Computed values

CaGeTe2 (R-3m), at 1 GPa | mTASK | calculated smallest direct gap 2.021 eV